First-principles data

Compound  Symmetry  System  Functional  Remark  Result  expt.
IrP2 (010)  P21/c, no. 14  14.5 Å film  HISS  doubtful: it includes the strain energy of another functional's geometry  surface energy per unit area 2.11 J/m²  -
Al (001)  P4132, no. 213  8.7 Å film  HSE06  doubtful: it includes the strain energy of another functional's geometry  surface energy per unit area 0.91 J/m²  Al (Fm-3m): mean surface energy 0.98 J/m²
epsilon-TiO  -  Zn replacing Ti (6-fold site), 1 in 18  BEEF-vdW  -  average DOS within approximately ±0.4 eV of the Fermi level 0.216 states/eV per atom  -
In7Sn2  P-31m  neutral In interstitial, 27-atom cell, In-rich  PET-OMAD-S (machine-learned potential)  -  ΔEf 1.33 eV  -
ScRu4Sn3  I4/mmm  As substituting for Sn (site 2 of 2), 1 in 12  HSE06  -  average DOS within approximately ±0.4 eV of the Fermi level 0.162 states/eV per atom  -
Mn8Co (101)  I4/mmm, no. 139  9.4 Å film  PBEsol  doubtful  ⟨dNN⟩ 2.376 angstrom; film thickness (nucleus to nucleus) 8.305 angstrom; separation of the closest pair of atoms 2.341 angstrom  -
Ti5V2C3  R-3m, no. 166  -  r2SCAN+D3(BJ)-ATM  -  average DOS within approximately ±0.4 eV of the Fermi level 0.786 states/eV per atom  -
WRh5  Amm2  (010) surface, 4.1 Å film  PBEsol  -  average DOS within approximately ±0.2 eV of the Fermi level 1.464 states/eV per atom  -
ordered Sn0.4Ge0.6Se0.2Te0.8  Imm2, no. 44  -  PET-OMat-S (machine-learned potential)  -  V/N 29.5 A^3/atom  -
HfNb11 (010)  Cmmm, no. 65  13.9 Å film  PBEsol  -  work function Φ 4.63 eV  -
theta-Al2O3  -  Re replacing Al (4-fold site), 12.5% Re  PBEsol  -  total spin moment ms of the cell 2 μ_B  -
Hf3Rh2In3  P-62m, no. 189  -  r2SCAN  -  average DOS within approximately ±0.4 eV of the Fermi level 0.416 states/eV per atom  -
Pb2HfNbO6  Fm-3m, no. 225  -  HSE06  -  calculated electronic band gap 0.00 eV  -
BaSr2Mg  C2/m, no. 12  Cd replacing Mg, 1 in 8  r2SCAN  doubtful: it includes the strain energy of another functional's geometry  energy of substitution -0.62 eV  -
Ag5Cu3  R3m, no. 160  -  PET-OMat-S (machine-learned potential)  without LO-TO splitting  highest-frequency Γ mode without LO–TO splitting 223 1/cm  -
RbGeSbBr6  P312  -  PBEsol  -  lowest ω_opt(Γ) (< 0 if imaginary) 13.98 1/cm  -
Hf3Ti4N7  I4mm, no. 107  -  WC  -  average DOS within approximately ±0.4 eV of the Fermi level 0.395 states/eV per atom  -
ordered In0.25Al0.75P0.75As0.25  Cm, no. 8  neutral In vacancy, 48-atom cell, from the pure elements  HSE06  doubtful  ΔEf 4.88 eV  -
ordered Sn0.5Ge0.5 (10-10)  P63mc, no. 186  3.7 Å film, hydrogen-capped  r2SCAN  -  calculated electronic band gap 1.58 eV  -
NaSbS2  C2/m  -  HSE06  -  onset of the high-absorption region (α ≥ 10/μm) 2.411 eV; reflectance (589 nm) 30.75 %; n(589 nm) 3.486; 589 nm extinction coefficient 0.110; n(193 nm) 1.465; 193 nm extinction coefficient 2.620  -
γ-TiAl  P4/mmm  Cu substituting for Ti, 1 in 16  HSE06  -  energy of substitution 0.81 eV  -
Nb3Rh  P4/mmm, no. 123  neutral Nb vacancy (next to 8 Nb), 32-atom cell, Nb-rich  PBEsol  -  ΔEf 2.41 eV  -
MgMnBi2S4Br2  C2/m, no. 12  As replacing S (4-fold site), 1 in 12  SCAN0  not the ground state; doubtful  calculated widest band gap in the vicinity of the Fermi level 1.479 eV  -
γ-Mg2SiO4  -  Cu replacing Si, 1 in 8  r2SCAN+D4  -  energy of substitution 10.05 eV  -